dielectric-dependent range-separated hybrid r2SCAN gives Nb_S point defect in suspended monolayer 2H-WS₂ a most stable charge state for EF at midgap of 0.00 e, a maximum stable defect charge q_max of 1 e and a q_min (stable charge states) of -1 e.
HSE06 gives Ga_Mo point defect in suspended monolayer 2H-MoS₂ (remark: a charge is only barely stable) a most stable charge state for EF at midgap of 0.00 e, a maximum stable defect charge q_max of 1 e and a q_min (stable charge states) of -2 e.